Calculations on Ru(hfac)2(CO)2 adsorbed on Ru(0001) precovered with 0.6 hfac per nm² (1.59 nm² cell, hfac: hexafluoroacetylacetonate) with rev-vdW-DF2 (remark: an adsorbed state may be short-lived) yield a shortest O-Ru distance (adsorbate O, surface Ru) of 2.04 Å, a shortest C-Ru distance (adsorbate C, surface Ru) of 2.17 Å, a longest Ru–C bond in the adsorbed species of 1.87 Å, a longest C–O bond in the adsorbed species of 1.42 Å, a longest Ru–O bond in the adsorbed species of 2.19 Å and a length of the longest C-C bond within the adsorbed species of 1.55 Å.